Relaxed structures from a DFT study of an adlayer of NH3 on Ir(100)

They can include metastable forms and reference structures, such as a clean host or a free molecule. Learned potentials proposed many of the starting structures, and made any amorphous part.

A slab (H3Ir80N), relaxed in rev-vdW-DF2 with the first 48 atoms held:
84
Lattice="10.9144 0 0 0 10.9144 0 0 0 25" pbc="T T F"
Ir 0 0 6
Ir 2.729 0 6
Ir 5.457 0 6
Ir 8.186 0 6
Ir 0 2.729 6
Ir 2.729 2.729 6
Ir 5.457 2.729 6
Ir 8.186 2.729 6
Ir 0 5.457 6
Ir 2.729 5.457 6
Ir 5.457 5.457 6
Ir 8.186 5.457 6
Ir 0 8.186 6
Ir 2.729 8.186 6
Ir 5.457 8.186 6
Ir 8.186 8.186 6
Ir 1.364 1.364 7.929
Ir 4.093 1.364 7.929
Ir 6.822 1.364 7.929
Ir 9.55 1.364 7.929
Ir 1.364 4.093 7.929
Ir 4.093 4.093 7.929
Ir 6.822 4.093 7.929
Ir 9.55 4.093 7.929
Ir 1.364 6.822 7.929
Ir 4.093 6.822 7.929
Ir 6.822 6.822 7.929
Ir 9.55 6.822 7.929
Ir 1.364 9.55 7.929
Ir 4.093 9.55 7.929
Ir 6.822 9.55 7.929
Ir 9.55 9.55 7.929
Ir 0 0 9.859
Ir 2.729 0 9.859
Ir 5.457 0 9.859
Ir 8.186 0 9.859
Ir 0 2.729 9.859
Ir 2.729 2.729 9.859
Ir 5.457 2.729 9.859
Ir 8.186 2.729 9.859
Ir 0 5.457 9.859
Ir 2.729 5.457 9.859
Ir 5.457 5.457 9.859
Ir 8.186 5.457 9.859
Ir 0 8.186 9.859
Ir 2.729 8.186 9.859
Ir 5.457 8.186 9.859
Ir 8.186 8.186 9.859
Ir 1.363 1.367 11.817
Ir 4.095 1.367 11.817
Ir 6.828 1.357 11.833
Ir 9.542 1.356 11.835
Ir 1.366 4.095 11.819
Ir 4.091 4.095 11.819
Ir 6.819 4.091 11.817
Ir 9.553 4.091 11.816
Ir 1.366 6.82 11.819
Ir 4.091 6.82 11.819
Ir 6.819 6.823 11.817
Ir 9.553 6.823 11.816
Ir 1.363 9.547 11.817
Ir 4.095 9.547 11.817
Ir 6.828 9.557 11.832
Ir 9.542 9.558 11.834
Ir 0.02 0 13.634
Ir 2.728 0 13.635
Ir 5.436 0 13.634
Ir 0 2.729 13.642
Ir 2.729 2.729 13.641
Ir 5.458 2.728 13.642
Ir 8.185 2.749 13.634
Ir 0 5.457 13.641
Ir 2.729 5.457 13.64
Ir 5.457 5.457 13.641
Ir 8.186 5.457 13.635
Ir 0 8.186 13.642
Ir 2.729 8.186 13.641
Ir 5.458 8.187 13.642
Ir 8.185 8.165 13.634
Ir 8.188 0.001 13.734
N 8.139 10.895 15.876
H 7.765 0.87 16.221
H 7.542 10.128 16.201
H 9.088 10.762 16.241

A slab (H12Ir80N4), relaxed in rev-vdW-DF2 with the first 48 atoms held:
96
Lattice="10.9144 0 0 0 10.9144 0 0 0 25" pbc="T T F"
Ir 0 0 6
Ir 2.729 0 6
Ir 5.457 0 6
Ir 8.186 0 6
Ir 0 2.729 6
Ir 2.729 2.729 6
Ir 5.457 2.729 6
Ir 8.186 2.729 6
Ir 0 5.457 6
Ir 2.729 5.457 6
Ir 5.457 5.457 6
Ir 8.186 5.457 6
Ir 0 8.186 6
Ir 2.729 8.186 6
Ir 5.457 8.186 6
Ir 8.186 8.186 6
Ir 1.364 1.364 7.929
Ir 4.093 1.364 7.929
Ir 6.822 1.364 7.929
Ir 9.55 1.364 7.929
Ir 1.364 4.093 7.929
Ir 4.093 4.093 7.929
Ir 6.822 4.093 7.929
Ir 9.55 4.093 7.929
Ir 1.364 6.822 7.929
Ir 4.093 6.822 7.929
Ir 6.822 6.822 7.929
Ir 9.55 6.822 7.929
Ir 1.364 9.55 7.929
Ir 4.093 9.55 7.929
Ir 6.822 9.55 7.929
Ir 9.55 9.55 7.929
Ir 0 0 9.859
Ir 2.729 0 9.859
Ir 5.457 0 9.859
Ir 8.186 0 9.859
Ir 0 2.729 9.859
Ir 2.729 2.729 9.859
Ir 5.457 2.729 9.859
Ir 8.186 2.729 9.859
Ir 0 5.457 9.859
Ir 2.729 5.457 9.859
Ir 5.457 5.457 9.859
Ir 8.186 5.457 9.859
Ir 0 8.186 9.859
Ir 2.729 8.186 9.859
Ir 5.457 8.186 9.859
Ir 8.186 8.186 9.859
Ir 1.368 1.371 11.826
Ir 4.09 1.371 11.825
Ir 6.825 1.359 11.823
Ir 9.547 1.359 11.823
Ir 1.368 4.087 11.823
Ir 4.09 4.088 11.822
Ir 6.825 4.1 11.825
Ir 9.547 4.099 11.825
Ir 1.368 6.828 11.825
Ir 4.089 6.828 11.826
Ir 6.825 6.816 11.823
Ir 9.547 6.816 11.823
Ir 1.368 9.545 11.822
Ir 4.089 9.544 11.823
Ir 6.825 9.557 11.825
Ir 9.547 9.557 11.825
Ir 0.021 -0.001 13.643
Ir 2.729 0.002 13.625
Ir 5.436 0 13.643
Ir 5.479 2.728 13.643
Ir 8.186 2.73 13.625
Ir 10.894 2.728 13.643
Ir 0.021 5.457 13.643
Ir 2.729 5.459 13.625
Ir 5.436 5.456 13.643
Ir 5.479 8.185 13.643
Ir 8.186 8.187 13.625
Ir 10.893 8.185 13.643
Ir 2.728 2.727 13.713
Ir 8.186 5.455 13.713
Ir 2.729 8.184 13.713
Ir 8.186 10.913 13.713
N 8.182 0.058 15.856
N 2.751 2.782 15.856
N 8.18 5.514 15.856
N 2.713 8.242 15.856
H 9.033 0.536 16.168
H 7.348 0.568 16.163
H 2.863 1.824 16.201
H 1.863 3.18 16.179
H 3.538 3.366 16.155
H 8.149 4.55 16.203
H 7.352 6.034 16.162
H 9.036 5.982 16.169
H 2.636 7.281 16.203
H 3.587 8.671 16.175
H 1.907 8.799 16.157
H 8.163 10.008 16.204

A slab (H12Ir80N4), relaxed in rev-vdW-DF2 with the first 48 atoms held:
96
Lattice="10.9144 0 0 0 10.9144 0 0 0 25" pbc="T T F"
Ir 0 0 6
Ir 2.729 0 6
Ir 5.457 0 6
Ir 8.186 0 6
Ir 0 2.729 6
Ir 2.729 2.729 6
Ir 5.457 2.729 6
Ir 8.186 2.729 6
Ir 0 5.457 6
Ir 2.729 5.457 6
Ir 5.457 5.457 6
Ir 8.186 5.457 6
Ir 0 8.186 6
Ir 2.729 8.186 6
Ir 5.457 8.186 6
Ir 8.186 8.186 6
Ir 1.364 1.364 7.929
Ir 4.093 1.364 7.929
Ir 6.822 1.364 7.929
Ir 9.55 1.364 7.929
Ir 1.364 4.093 7.929
Ir 4.093 4.093 7.929
Ir 6.822 4.093 7.929
Ir 9.55 4.093 7.929
Ir 1.364 6.822 7.929
Ir 4.093 6.822 7.929
Ir 6.822 6.822 7.929
Ir 9.55 6.822 7.929
Ir 1.364 9.55 7.929
Ir 4.093 9.55 7.929
Ir 6.822 9.55 7.929
Ir 9.55 9.55 7.929
Ir 0 0 9.859
Ir 2.729 0 9.859
Ir 5.457 0 9.859
Ir 8.186 0 9.859
Ir 0 2.729 9.859
Ir 2.729 2.729 9.859
Ir 5.457 2.729 9.859
Ir 8.186 2.729 9.859
Ir 0 5.457 9.859
Ir 2.729 5.457 9.859
Ir 5.457 5.457 9.859
Ir 8.186 5.457 9.859
Ir 0 8.186 9.859
Ir 2.729 8.186 9.859
Ir 5.457 8.186 9.859
Ir 8.186 8.186 9.859
Ir 1.366 1.363 11.823
Ir 4.092 1.363 11.822
Ir 6.827 1.36 11.827
Ir 9.545 1.359 11.826
Ir 1.365 4.094 11.822
Ir 4.091 4.094 11.823
Ir 6.826 4.098 11.826
Ir 9.545 4.098 11.827
Ir 1.369 6.817 11.826
Ir 4.088 6.817 11.827
Ir 6.823 6.82 11.822
Ir 9.549 6.82 11.823
Ir 1.369 9.555 11.827
Ir 4.088 9.555 11.826
Ir 6.823 9.551 11.823
Ir 9.549 9.552 11.822
Ir 0 0 13.628
Ir 5.457 0 13.628
Ir 2.729 2.728 13.624
Ir 8.186 2.728 13.633
Ir 0 5.457 13.628
Ir 5.457 5.457 13.628
Ir 2.729 8.186 13.632
Ir 8.186 8.186 13.624
Ir 8.186 0.004 13.711
Ir 0.003 2.729 13.657
Ir 5.455 2.728 13.657
Ir 2.729 5.461 13.711
Ir 8.186 5.453 13.711
Ir 5.46 8.186 13.657
Ir 10.912 8.186 13.657
Ir 2.728 10.91 13.711
N 2.743 0.088 15.85
N 2.716 5.367 15.85
N 8.175 5.547 15.85
N 8.19 10.823 15.85
H 3.548 0.651 16.141
H 1.908 4.808 16.141
H 7.359 6.095 16.142
H 9.021 10.301 16.145
H 1.868 0.524 16.158
H 8.216 0.865 16.216
H 8.118 4.591 16.215
H 3.588 4.926 16.157
H 9.041 6 16.156
H 2.646 6.322 16.215
H 2.818 10.047 16.214
H 7.337 10.343 16.151

A slab (H12Ir80N4), relaxed in rev-vdW-DF2 with the first 48 atoms held:
96
Lattice="10.9144 0 0 0 10.9144 0 0 0 25" pbc="T T F"
Ir 0 0 6
Ir 2.729 0 6
Ir 5.457 0 6
Ir 8.186 0 6
Ir 0 2.729 6
Ir 2.729 2.729 6
Ir 5.457 2.729 6
Ir 8.186 2.729 6
Ir 0 5.457 6
Ir 2.729 5.457 6
Ir 5.457 5.457 6
Ir 8.186 5.457 6
Ir 0 8.186 6
Ir 2.729 8.186 6
Ir 5.457 8.186 6
Ir 8.186 8.186 6
Ir 1.364 1.364 7.929
Ir 4.093 1.364 7.929
Ir 6.822 1.364 7.929
Ir 9.55 1.364 7.929
Ir 1.364 4.093 7.929
Ir 4.093 4.093 7.929
Ir 6.822 4.093 7.929
Ir 9.55 4.093 7.929
Ir 1.364 6.822 7.929
Ir 4.093 6.822 7.929
Ir 6.822 6.822 7.929
Ir 9.55 6.822 7.929
Ir 1.364 9.55 7.929
Ir 4.093 9.55 7.929
Ir 6.822 9.55 7.929
Ir 9.55 9.55 7.929
Ir 0 0 9.859
Ir 2.729 0 9.859
Ir 5.457 0 9.859
Ir 8.186 0 9.859
Ir 0 2.729 9.859
Ir 2.729 2.729 9.859
Ir 5.457 2.729 9.859
Ir 8.186 2.729 9.859
Ir 0 5.457 9.859
Ir 2.729 5.457 9.859
Ir 5.457 5.457 9.859
Ir 8.186 5.457 9.859
Ir 0 8.186 9.859
Ir 2.729 8.186 9.859
Ir 5.457 8.186 9.859
Ir 8.186 8.186 9.859
Ir 1.367 1.369 11.823
Ir 4.089 1.371 11.824
Ir 6.824 1.359 11.823
Ir 9.546 1.358 11.824
Ir 1.367 4.087 11.824
Ir 4.088 4.086 11.825
Ir 6.824 4.099 11.824
Ir 9.545 4.1 11.824
Ir 1.367 6.827 11.823
Ir 4.089 6.828 11.824
Ir 6.824 6.816 11.823
Ir 9.546 6.815 11.824
Ir 1.367 9.544 11.824
Ir 4.088 9.543 11.825
Ir 6.824 9.556 11.824
Ir 9.545 9.557 11.825
Ir 0.021 0.001 13.645
Ir 2.727 -0.001 13.625
Ir 5.435 0.001 13.641
Ir 5.479 2.728 13.645
Ir 8.184 2.729 13.625
Ir 10.893 2.728 13.641
Ir 0.021 5.458 13.645
Ir 2.727 5.457 13.625
Ir 5.435 5.458 13.641
Ir 5.479 8.185 13.645
Ir 8.184 8.186 13.625
Ir 10.893 8.185 13.641
Ir 8.19 -0.001 13.713
Ir 2.732 2.73 13.713
Ir 8.189 5.456 13.713
Ir 2.732 8.187 13.713
N 8.118 0.008 15.855
N 2.661 2.717 15.855
N 8.118 5.473 15.855
N 2.661 8.173 15.856
H 7.455 6.196 16.149
H 9.065 0.172 16.211
H 7.484 0.755 16.154
H 2.011 1.983 16.151
H 3.604 2.533 16.211
H 2.332 3.636 16.168
H 7.807 4.549 16.171
H 9.057 5.676 16.21
H 2.011 7.439 16.151
H 3.603 7.988 16.211
H 2.333 9.092 16.169
H 7.77 10.01 16.166

A slab (H12Ir80N4), relaxed in rev-vdW-DF2 with the first 48 atoms held:
96
Lattice="10.9144 0 0 0 10.9144 0 0 0 25" pbc="T T F"
Ir 0 0 6
Ir 2.729 0 6
Ir 5.457 0 6
Ir 8.186 0 6
Ir 0 2.729 6
Ir 2.729 2.729 6
Ir 5.457 2.729 6
Ir 8.186 2.729 6
Ir 0 5.457 6
Ir 2.729 5.457 6
Ir 5.457 5.457 6
Ir 8.186 5.457 6
Ir 0 8.186 6
Ir 2.729 8.186 6
Ir 5.457 8.186 6
Ir 8.186 8.186 6
Ir 1.364 1.364 7.929
Ir 4.093 1.364 7.929
Ir 6.822 1.364 7.929
Ir 9.55 1.364 7.929
Ir 1.364 4.093 7.929
Ir 4.093 4.093 7.929
Ir 6.822 4.093 7.929
Ir 9.55 4.093 7.929
Ir 1.364 6.822 7.929
Ir 4.093 6.822 7.929
Ir 6.822 6.822 7.929
Ir 9.55 6.822 7.929
Ir 1.364 9.55 7.929
Ir 4.093 9.55 7.929
Ir 6.822 9.55 7.929
Ir 9.55 9.55 7.929
Ir 0 0 9.859
Ir 2.729 0 9.859
Ir 5.457 0 9.859
Ir 8.186 0 9.859
Ir 0 2.729 9.859
Ir 2.729 2.729 9.859
Ir 5.457 2.729 9.859
Ir 8.186 2.729 9.859
Ir 0 5.457 9.859
Ir 2.729 5.457 9.859
Ir 5.457 5.457 9.859
Ir 8.186 5.457 9.859
Ir 0 8.186 9.859
Ir 2.729 8.186 9.859
Ir 5.457 8.186 9.859
Ir 8.186 8.186 9.859
Ir 1.362 1.361 11.847
Ir 4.084 1.368 11.827
Ir 6.819 1.369 11.806
Ir 9.558 1.36 11.82
Ir 1.369 4.082 11.819
Ir 4.096 4.088 11.821
Ir 6.827 4.102 11.825
Ir 9.542 4.099 11.827
Ir 1.37 6.832 11.819
Ir 4.096 6.827 11.821
Ir 6.827 6.812 11.826
Ir 9.541 6.815 11.828
Ir 4.085 9.546 11.827
Ir 6.819 9.546 11.806
Ir 1.362 9.553 11.847
Ir 9.557 9.554 11.82
Ir 2.746 0 13.64
Ir 5.455 0 13.645
Ir 8.157 0 13.622
Ir 5.483 2.73 13.636
Ir 8.188 2.705 13.635
Ir 10.896 2.749 13.639
Ir 0.022 5.457 13.639
Ir 2.728 5.457 13.617
Ir 5.431 5.457 13.645
Ir 5.482 8.185 13.635
Ir 8.188 8.209 13.636
Ir 10.896 8.166 13.639
Ir 0.011 0 13.726
Ir 2.721 2.721 13.717
Ir 8.186 5.459 13.719
Ir 2.721 8.194 13.717
N 2.906 2.875 15.85
N 8.136 5.429 15.862
N 2.906 8.04 15.851
N 10.597 10.913 15.852
H 3.597 3.608 16.044
H 3.603 7.311 16.044
H 10.053 0.836 16.085
H 10.057 10.072 16.084
H 3.232 1.977 16.22
H 1.996 3.133 16.246
H 7.526 4.662 16.162
H 9.091 5.282 16.203
H 7.772 6.328 16.192
H 1.999 7.777 16.246
H 3.228 8.94 16.22
H 0.577 0 16.35

A slab (H18Ir80N6), relaxed in rev-vdW-DF2 with the first 48 atoms held:
104
Lattice="10.9144 0 0 0 10.9144 0 0 0 25" pbc="T T F"
Ir 0 0 6
Ir 2.729 0 6
Ir 5.457 0 6
Ir 8.186 0 6
Ir 0 2.729 6
Ir 2.729 2.729 6
Ir 5.457 2.729 6
Ir 8.186 2.729 6
Ir 0 5.457 6
Ir 2.729 5.457 6
Ir 5.457 5.457 6
Ir 8.186 5.457 6
Ir 0 8.186 6
Ir 2.729 8.186 6
Ir 5.457 8.186 6
Ir 8.186 8.186 6
Ir 1.364 1.364 7.929
Ir 4.093 1.364 7.929
Ir 6.822 1.364 7.929
Ir 9.55 1.364 7.929
Ir 1.364 4.093 7.929
Ir 4.093 4.093 7.929
Ir 6.822 4.093 7.929
Ir 9.55 4.093 7.929
Ir 1.364 6.822 7.929
Ir 4.093 6.822 7.929
Ir 6.822 6.822 7.929
Ir 9.55 6.822 7.929
Ir 1.364 9.55 7.929
Ir 4.093 9.55 7.929
Ir 6.822 9.55 7.929
Ir 9.55 9.55 7.929
Ir 0 0 9.859
Ir 2.729 0 9.859
Ir 5.457 0 9.859
Ir 8.186 0 9.859
Ir 0 2.729 9.859
Ir 2.729 2.729 9.859
Ir 5.457 2.729 9.859
Ir 8.186 2.729 9.859
Ir 0 5.457 9.859
Ir 2.729 5.457 9.859
Ir 5.457 5.457 9.859
Ir 8.186 5.457 9.859
Ir 0 8.186 9.859
Ir 2.729 8.186 9.859
Ir 5.457 8.186 9.859
Ir 8.186 8.186 9.859
Ir 1.365 1.361 11.815
Ir 4.093 1.361 11.816
Ir 6.822 1.361 11.815
Ir 9.55 1.362 11.816
Ir 1.365 4.097 11.815
Ir 4.093 4.096 11.816
Ir 6.822 4.096 11.815
Ir 9.55 4.096 11.816
Ir 1.365 6.819 11.835
Ir 4.089 6.819 11.836
Ir 6.822 6.819 11.835
Ir 9.547 6.819 11.836
Ir 1.365 9.553 11.835
Ir 4.09 9.552 11.836
Ir 6.822 9.552 11.835
Ir 9.547 9.553 11.836
Ir 0.002 0.021 13.628
Ir 5.459 0.02 13.628
Ir 2.728 2.729 13.606
Ir 8.185 2.729 13.606
Ir 0.002 5.437 13.629
Ir 5.459 5.437 13.628
Ir 2.727 8.186 13.637
Ir 8.184 8.186 13.637
Ir 0 2.729 13.661
Ir 5.457 2.729 13.661
Ir 2.728 5.475 13.721
Ir 8.185 5.476 13.721
Ir 0.004 8.185 13.714
Ir 5.461 8.187 13.714
Ir 2.728 10.896 13.72
Ir 8.186 10.896 13.72
N 2.751 0.364 15.842
N 8.208 0.364 15.841
N 2.75 5.09 15.841
N 8.208 5.091 15.841
N 5.358 8.17 15.868
N 10.816 8.209 15.868
H 3.603 0.905 16.035
H 9.053 0.919 16.032
H 3.593 4.534 16.031
H 9.058 4.547 16.033
H 1.918 0.927 16.052
H 7.368 0.915 16.055
H 1.908 4.542 16.054
H 7.374 4.53 16.052
H 9.816 8.147 16.099
H 4.357 8.207 16.097
H 5.774 7.3 16.215
H 0.413 7.407 16.248
H 5.846 8.99 16.241
H 0.292 9.094 16.207
H 2.763 5.964 16.378
H 8.206 5.964 16.378
H 2.747 10.403 16.376
H 8.219 10.404 16.376

A slab (H18Ir80N6), relaxed in rev-vdW-DF2 with the first 48 atoms held:
104
Lattice="10.9144 0 0 0 10.9144 0 0 0 25" pbc="T T F"
Ir 0 0 6
Ir 2.729 0 6
Ir 5.457 0 6
Ir 8.186 0 6
Ir 0 2.729 6
Ir 2.729 2.729 6
Ir 5.457 2.729 6
Ir 8.186 2.729 6
Ir 0 5.457 6
Ir 2.729 5.457 6
Ir 5.457 5.457 6
Ir 8.186 5.457 6
Ir 0 8.186 6
Ir 2.729 8.186 6
Ir 5.457 8.186 6
Ir 8.186 8.186 6
Ir 1.364 1.364 7.929
Ir 4.093 1.364 7.929
Ir 6.822 1.364 7.929
Ir 9.55 1.364 7.929
Ir 1.364 4.093 7.929
Ir 4.093 4.093 7.929
Ir 6.822 4.093 7.929
Ir 9.55 4.093 7.929
Ir 1.364 6.822 7.929
Ir 4.093 6.822 7.929
Ir 6.822 6.822 7.929
Ir 9.55 6.822 7.929
Ir 1.364 9.55 7.929
Ir 4.093 9.55 7.929
Ir 6.822 9.55 7.929
Ir 9.55 9.55 7.929
Ir 0 0 9.859
Ir 2.729 0 9.859
Ir 5.457 0 9.859
Ir 8.186 0 9.859
Ir 0 2.729 9.859
Ir 2.729 2.729 9.859
Ir 5.457 2.729 9.859
Ir 8.186 2.729 9.859
Ir 0 5.457 9.859
Ir 2.729 5.457 9.859
Ir 5.457 5.457 9.859
Ir 8.186 5.457 9.859
Ir 0 8.186 9.859
Ir 2.729 8.186 9.859
Ir 5.457 8.186 9.859
Ir 8.186 8.186 9.859
Ir 1.365 1.361 11.815
Ir 4.093 1.361 11.816
Ir 6.822 1.361 11.815
Ir 9.55 1.361 11.816
Ir 1.365 4.096 11.815
Ir 4.093 4.096 11.816
Ir 6.822 4.097 11.815
Ir 9.55 4.096 11.816
Ir 1.365 6.819 11.835
Ir 4.089 6.819 11.836
Ir 6.822 6.819 11.835
Ir 9.547 6.819 11.836
Ir 1.365 9.553 11.835
Ir 4.089 9.553 11.836
Ir 6.822 9.553 11.835
Ir 9.547 9.553 11.836
Ir 0.002 0.021 13.628
Ir 5.459 0.021 13.629
Ir 2.728 2.729 13.605
Ir 8.185 2.729 13.606
Ir 0.002 5.437 13.627
Ir 5.459 5.437 13.628
Ir 2.727 8.187 13.637
Ir 8.184 8.187 13.637
Ir 0 2.729 13.66
Ir 5.457 2.729 13.66
Ir 2.728 5.475 13.721
Ir 8.185 5.475 13.721
Ir 0.004 8.186 13.715
Ir 5.461 8.187 13.714
Ir 2.729 10.896 13.721
Ir 8.185 10.896 13.72
N 2.746 0.369 15.842
N 8.21 0.364 15.842
N 2.747 5.097 15.844
N 8.209 5.1 15.844
N 5.354 8.176 15.868
N 10.81 8.176 15.87
H 3.593 0.917 16.036
H 9.056 0.917 16.031
H 3.593 4.547 16.038
H 9.052 4.543 16.033
H 1.909 0.927 16.051
H 7.372 0.917 16.058
H 1.91 4.54 16.055
H 7.368 4.551 16.061
H 4.351 8.211 16.093
H 9.807 8.199 16.094
H 0.323 7.313 16.222
H 5.771 7.308 16.218
H 0.369 9.004 16.241
H 5.838 8.999 16.239
H 2.75 5.972 16.378
H 8.222 5.976 16.376
H 2.746 10.41 16.38
H 8.22 10.405 16.378

A slab (H18Ir80N6), relaxed in rev-vdW-DF2 with the first 48 atoms held:
104
Lattice="10.9144 0 0 0 10.9144 0 0 0 25" pbc="T T F"
Ir 0 0 6
Ir 2.729 0 6
Ir 5.457 0 6
Ir 8.186 0 6
Ir 0 2.729 6
Ir 2.729 2.729 6
Ir 5.457 2.729 6
Ir 8.186 2.729 6
Ir 0 5.457 6
Ir 2.729 5.457 6
Ir 5.457 5.457 6
Ir 8.186 5.457 6
Ir 0 8.186 6
Ir 2.729 8.186 6
Ir 5.457 8.186 6
Ir 8.186 8.186 6
Ir 1.364 1.364 7.929
Ir 4.093 1.364 7.929
Ir 6.822 1.364 7.929
Ir 9.55 1.364 7.929
Ir 1.364 4.093 7.929
Ir 4.093 4.093 7.929
Ir 6.822 4.093 7.929
Ir 9.55 4.093 7.929
Ir 1.364 6.822 7.929
Ir 4.093 6.822 7.929
Ir 6.822 6.822 7.929
Ir 9.55 6.822 7.929
Ir 1.364 9.55 7.929
Ir 4.093 9.55 7.929
Ir 6.822 9.55 7.929
Ir 9.55 9.55 7.929
Ir 0 0 9.859
Ir 2.729 0 9.859
Ir 5.457 0 9.859
Ir 8.186 0 9.859
Ir 0 2.729 9.859
Ir 2.729 2.729 9.859
Ir 5.457 2.729 9.859
Ir 8.186 2.729 9.859
Ir 0 5.457 9.859
Ir 2.729 5.457 9.859
Ir 5.457 5.457 9.859
Ir 8.186 5.457 9.859
Ir 0 8.186 9.859
Ir 2.729 8.186 9.859
Ir 5.457 8.186 9.859
Ir 8.186 8.186 9.859
Ir 1.365 1.359 11.839
Ir 4.093 1.358 11.839
Ir 6.817 1.366 11.828
Ir 9.554 1.368 11.828
Ir 1.36 4.086 11.812
Ir 4.098 4.086 11.811
Ir 6.838 4.098 11.837
Ir 9.533 4.097 11.837
Ir 1.364 6.826 11.814
Ir 4.092 6.826 11.814
Ir 6.825 6.815 11.822
Ir 9.548 6.815 11.822
Ir 1.374 9.542 11.839
Ir 4.082 9.54 11.839
Ir 6.807 9.556 11.808
Ir 9.565 9.557 11.808
Ir 5.458 2.746 13.633
Ir 10.913 2.746 13.635
Ir 2.729 5.451 13.602
Ir 5.476 8.161 13.632
Ir 8.185 8.223 13.625
Ir 10.894 8.163 13.631
Ir 2.729 10.913 13.642
Ir 8.186 10.898 13.613
Ir 0.001 0.012 13.714
Ir 5.456 0.014 13.715
Ir 2.728 2.71 13.711
Ir 8.188 2.702 13.71
Ir 0.027 5.454 13.65
Ir 5.431 5.453 13.651
Ir 8.185 5.474 13.715
Ir 2.73 8.208 13.729
N 2.731 3.013 15.842
N 2.697 7.742 15.84
N 8.143 2.63 15.864
N 8.199 5.876 15.852
H 8.185 6.907 15.905
N 5.535 10.68 15.856
N 10.859 10.72 15.859
H 1.857 7.17 15.996
H 3.54 7.186 16.033
H 8.142 1.635 16.116
H 1.879 3.537 16.073
H 3.567 3.565 16.067
H 10.143 10.017 16.081
H 6.336 10.069 16.058
H 4.66 10.236 16.15
H 7.275 3.075 16.186
H 8.98 3.089 16.239
H 0.872 10.405 16.16
H 5.637 0.677 16.312
H 10.64 0.709 16.288
H 2.748 2.107 16.32
H 7.357 5.508 16.306
H 9.065 5.533 16.281
H 2.675 8.581 16.428

A slab (H18Ir80N6), relaxed in rev-vdW-DF2 with the first 48 atoms held:
104
Lattice="10.9144 0 0 0 10.9144 0 0 0 25" pbc="T T F"
Ir 0 0 6
Ir 2.729 0 6
Ir 5.457 0 6
Ir 8.186 0 6
Ir 0 2.729 6
Ir 2.729 2.729 6
Ir 5.457 2.729 6
Ir 8.186 2.729 6
Ir 0 5.457 6
Ir 2.729 5.457 6
Ir 5.457 5.457 6
Ir 8.186 5.457 6
Ir 0 8.186 6
Ir 2.729 8.186 6
Ir 5.457 8.186 6
Ir 8.186 8.186 6
Ir 1.364 1.364 7.929
Ir 4.093 1.364 7.929
Ir 6.822 1.364 7.929
Ir 9.55 1.364 7.929
Ir 1.364 4.093 7.929
Ir 4.093 4.093 7.929
Ir 6.822 4.093 7.929
Ir 9.55 4.093 7.929
Ir 1.364 6.822 7.929
Ir 4.093 6.822 7.929
Ir 6.822 6.822 7.929
Ir 9.55 6.822 7.929
Ir 1.364 9.55 7.929
Ir 4.093 9.55 7.929
Ir 6.822 9.55 7.929
Ir 9.55 9.55 7.929
Ir 0 0 9.859
Ir 2.729 0 9.859
Ir 5.457 0 9.859
Ir 8.186 0 9.859
Ir 0 2.729 9.859
Ir 2.729 2.729 9.859
Ir 5.457 2.729 9.859
Ir 8.186 2.729 9.859
Ir 0 5.457 9.859
Ir 2.729 5.457 9.859
Ir 5.457 5.457 9.859
Ir 8.186 5.457 9.859
Ir 0 8.186 9.859
Ir 2.729 8.186 9.859
Ir 5.457 8.186 9.859
Ir 8.186 8.186 9.859
Ir 1.366 1.363 11.842
Ir 4.078 1.381 11.836
Ir 6.813 1.368 11.809
Ir 9.551 1.351 11.811
Ir 1.377 4.092 11.811
Ir 4.105 4.075 11.839
Ir 6.816 4.094 11.837
Ir 9.539 4.103 11.806
Ir 1.36 6.83 11.809
Ir 4.109 6.822 11.813
Ir 6.827 6.815 11.845
Ir 9.548 6.826 11.836
Ir 6.821 9.535 11.812
Ir 9.568 9.538 11.839
Ir 1.347 9.564 11.836
Ir 4.087 9.555 11.807
Ir 8.15 -0.001 13.634
Ir 8.209 2.705 13.623
Ir 10.89 2.753 13.614
Ir 0.024 5.433 13.623
Ir 2.729 5.493 13.633
Ir 5.436 5.455 13.647
Ir 2.736 8.189 13.61
Ir 8.188 8.207 13.647
Ir 5.455 10.906 13.608
Ir 0.017 0.021 13.717
Ir 2.708 2.711 13.718
Ir 5.481 2.746 13.719
Ir 8.181 5.463 13.716
Ir 5.469 8.173 13.706
Ir 10.898 8.163 13.718
Ir 2.752 10.891 13.664
N 10.555 0.238 15.843
N 5.65 2.317 15.836
N 2.483 3.104 15.841
N 0.386 7.968 15.838
N 5.303 8.352 15.84
H 10.209 1.203 15.942
H 1.521 3.462 15.93
N 8.305 5.332 15.861
H 6.609 1.966 15.96
H 0.723 7.002 15.953
H 4.564 9.04 16.024
H 4.992 1.559 16.057
H 3.137 3.848 16.113
H 9.059 4.672 16.084
H 1.149 8.613 16.078
H 9.805 10.505 16.116
H 7.405 4.999 16.22
H 8.508 6.266 16.231
H 5.049 7.435 16.224
H 6.204 8.68 16.206
H 0.49 0.102 16.401
H 2.604 2.258 16.408
H 5.489 3.143 16.424
H 10.467 8.131 16.414
